DFT results

DFT (LDA) predicts that a neutral Mo-on-Te antisite (next to 3 Mo) in WMoSe2Te2 (P3m1) (24-atom cell, from the pure elements) (remark: doubtful: it includes the strain energy of another functional's geometry) has a formation energy of 4.75 eV.
LDA (VWN) gives a slab cut parallel to the (010) plane of Ni1 Ti1 (ca. 10 Å thick, outermost nickel exchanged for platinum) a density of states within about 0.2 eV of the Fermi level of 1.192 states/eV per atom.
DFT-r2SCAN predicts that HfSiC2 (R3m) (remark: doubtful: it includes the strain energy of another functional's geometry) has a formation energy of -0.17 eV/atom.
WC predicts that elemental selenium (Se) (Pbam) has a density of states within about 0.4 eV of the Fermi level of 0.499 states/eV per atom.